DFT results

formula  system  functional  remark  result
clean TiN(100) surface  reaction Mo(CO)6 → Mo(CO)5* + CO* at a full inhibitor layer of trimethoxy(phenyl)silane (bound by SiPh(OMe)3 → SiC8H11O2* + CH3O*; 1.1 per nm²), A = 1.78 nm², P = 10 Pa  transition-state theory on rev-vdW-DF2//r²SCAN+rVV10  not checked against measurements; from a constrained structure, not a true saddle; the product can fall back, so it assumes a further step that takes 1 s; with estimated vibrations  log10 of the net rate per site in s⁻¹ at 150 °C, ignoring competing reactions 0.9; log10 of the net rate per site in s⁻¹ at 250 °C, ignoring competing reactions -2.3; log10 of the net rate per site in s⁻¹ at 350 °C, ignoring competing reactions -4.5
clean ruthenium (0001) surface  reaction C5H7N2* + H2O → IMe + OH* at a full inhibitor layer of 1,3-dimethylimidazol-2-ylidene (bound by IMe → C5H7N2* + ½ H2; 3.8 per nm²), A = 1.57 nm² per cell  r²SCAN+rVV10  this method missed its lab check on layers' densities and losses  Ea from the adsorbed state 1.28 eV; apparent activation energy relative to the separated reactants 0.75 eV; reaction energy before product desorption, relative to the separated reactants 0.18 eV; reaction energy from the separated reactants to the separated products 2.08 eV; annealed-surface reaction energy, separated reactants to separated products 1.43 eV; energy cost of desorbing the volatile by-product 1.90 eV
a-SiO₂ (4.1 OH/nm²) bearing O-Co(C₅H₅)* formed by O-H* + Cp2Co → O-Co(C₅H₅)* + CpH  reaction Co(C5H5)* + H2 → CoH* + CpH, A = 1.45 nm², P = 10 Pa  transition-state theory on ωB97M-V//r²SCAN+rVV10  not checked against measurements; a spin crossing wasn't calculated; one patch of a glass that a learned potential made; the precursor's own reaction is doubtful; the slab has a lower form  Arrhenius activation energy for reaction from the adsorbed state (250 °C) 1.00 eV; log10(k/s⁻¹) from the adsorbed state at 250 °C 2.5; common logarithm of the rate coefficient for the reverse process (per second) at 250 °C 10.2; log10 of the gross forward rate per site in s⁻¹ at 250 °C, not corrected for the reverse reaction -8.5
amorphous HfO₂ film surface with an areal OH density of 6.7/nm²  Hf(NO3)4 adsorbed on a full inhibitor layer of acetic acid (bound by AcOH + OH* → C2H3O2* + H2O; 6.7 per nm²), A = 1.19 nm² per cell  transition-state theory on ωB97M-V//r²SCAN+rVV10  not checked against measurements; one patch of a glass that a learned potential made; with estimated vibrations  Arrhenius activation energy Ea,des for desorption of the intact molecule, T = 250 °C 1.71 eV; 150 °C rate constant for desorption as the intact molecule, as log10(k/s⁻¹) -0.5; 250 °C rate constant for desorption as the intact molecule, as log10(k/s⁻¹) 3.4; 350 °C rate constant for desorption as the intact molecule, as log10(k/s⁻¹) 6.0
clean copper (111) surface  reaction RuO4 → RuO3* + O* at a full inhibitor layer of 1-octanethiol (bound by OctSH → C8H17S* + ½ H2; 6.1 per nm²), A = 1.48 nm², P = 10 Pa  transition-state theory on optB88-vdW//r²SCAN+rVV10  not checked against measurements; from a constrained structure, not a true saddle; the top may be a constrained point on the way into the layer; with estimated vibrations  Arrhenius activation energy for reaction from the adsorbed state (250 °C) 2.33 eV; log10(k/s⁻¹) from the adsorbed state at 250 °C -10.4; common logarithm of the rate coefficient for the reverse process (per second) at 250 °C -5.0; base-10 logarithm of the reactive sticking coefficient, 250 °C -19.3
bare W(110)  reaction C6H9* + H2O → BuCCH + OH* at a full inhibitor layer of 1-hexyne (bound by BuCCH → C6H9* + ½ H2; 5.4 per nm²), 1.48 nm² cell, gas at 10 Pa  transition-state theory on rev-vdW-DF2//r²SCAN+rVV10  r2SCAN+rVV10 missed its lab check on layers' densities and losses; the loss may only thin the layer; with estimated vibrations  log10 of the net rate per site in s⁻¹ at 150 °C, ignoring competing reactions -27.7; log10 of the net rate per site in s⁻¹ at 250 °C, ignoring competing reactions -18.6; log10 of the net rate per site in s⁻¹ at 350 °C, ignoring competing reactions -14.0; log10 of the net rate per site in s⁻¹ at 450 °C, ignoring competing reactions -11.0
a-Si₃N₄ slab terminated by NH₂ (4.3 nm⁻²) and NH (4.3 nm⁻²)  reaction C11H19O2* + H2O → Hthd + OH* at a full inhibitor layer of 2,2,6,6-tetramethyl-3,5-heptanedione (enol) (bound by Hthd + NH2* → C11H19O2* + NH3; 1.7 per nm²), A = 1.16 nm² per cell  ωB97M-V//r²SCAN+rVV10  r2SCAN+rVV10 missed its lab check on layers' densities and losses; its edge-sharing tetrahedra may be unusually reactive; one patch of a glass that a learned potential made; the slab has a lower form  apparent activation energy relative to the separated reactants 0.85 eV; reaction energy from the separated reactants to the separated products 0.35 eV